At the r²SCAN+rVV10 level, an F atom (bonded to Ta of the surface) of reacted CF (split into C (on N and Ta) and F (on Ta)) on clean cubic TaN(100) in a distorted geometry (coverage 0.65 per nm²) (remark: the thin slab distorts; the surface is metastable, as it has a lower form; other products may be lower) shows a bond length F-Ta (to the surface) of 1.91 Å and a height above the adsorbate-free surface's top heavy atom of 1.4 Å.